{"formula": "Ga2SiO5", "sg": "C2/m, monoclinic", "xc": "DFT-HSE06", "calculated direct gap E_g^dir [eV]": 4.69, "ρ [g/cm³]": 4.27}